crystal; case; functional; remark; reaction energy (final less initial state) [eV]
silicon dangling bond with three carbon back bonds near the interface between SiO2 and the polar surfaces of 4H-SiC; 0.8 Å into the 4H-SiC from interface 1, the Si face, (0001), of 4H-SiC against SiO2, total charge 0, reaction: Si-H + NH3 → Si-NH2 + H2; r²SCAN; "one path at one site in one model; the bonds that change differ from those named; not checked against measurements"; 0.13